Simulation summary

MACE-MPA-0 (machine-learned potential) run on Cd7In3O2 [Cmmm] finished: average volume per atom = 23 Å^3/atom